compound & case & method & remark & result \\
\hline
β-Si3N4 (10-10) facet taken from the bare state to a loading of 3.0 adsorbed HF per nm² & lateral cell area of 1.32 nm² & r²SCAN+rVV10 & a rebuilt layer, which a real surface needn't reach & mean Bader charge (added F bonded to 1 Si) -0.87 e; mean F-Si bond length (added F bonded to 1 Si) 1.585 Å \\
fluorinated α-Al2O3 (0001) slab, 15.3 bridging F per nm², 2.2 O per nm² replaced by 2 F each & lateral cell area of 1.37 nm² & r²SCAN+rVV10 & a rebuilt layer, which a real surface needn't reach & mean Bader charge (added F bonded to 2 Al) -0.89 e; mean F-Al bond length (added F bonded to 2 Al) 1.823 Å \\
initially clean m-HfO2(001) with 2.8 HCl/nm² adsorbed (rearranged structure) & lateral cell area of 1.05 nm² & r²SCAN+rVV10 & - & mean Bader charge (added Cl bonded to 2 Hf) -0.70 e; mean Cl-Hf bond length (added Cl bonded to 2 Hf) 2.620 Å \\
AlN(10-10), with one NH2 on each top Al and one H on each top N, after replacing 2.2 NH2 per nm² by F & lateral cell area of 0.93 nm² & r²SCAN+rVV10 & - & mean Bader charge (added F bonded to 1 Al) -0.90 e; mean F-Al bond length (added F bonded to 1 Al) 1.689 Å \\
hydroxyl-terminated bixbyite In2O3(111) (3.4 bridging OH nm⁻²) with an additional 3.4 HCl nm⁻² adsorbed & lateral cell area of 1.78 nm² & r²SCAN+rVV10 & a rebuilt layer, which a real surface needn't reach & mean Bader charge (added H bonded to 1 O) 0.61 e; mean H-O bond length (added H bonded to 1 O) 0.977 Å \\
initially uncovered monoclinic-phase ZrO2 (-111) facet following adsorption of 1.5 HCl per square nanometre & lateral cell area of 1.33 nm² & r²SCAN+rVV10 & - & mean Bader charge (added H bonded to 1 O) 0.59 e; mean H-O bond length (added H bonded to 1 O) 0.964 Å \\
α-SiO2(0001) (quartz, bare siloxane termination + 3.5 adsorbed HCl per nm²) & lateral cell area of 1.44 nm² & r²SCAN+rVV10 & a rebuilt layer, which a real surface needn't reach & mean Bader charge (added H bonded to 1 O) 0.62 e; mean H-O bond length (added H bonded to 1 O) 0.963 Å \\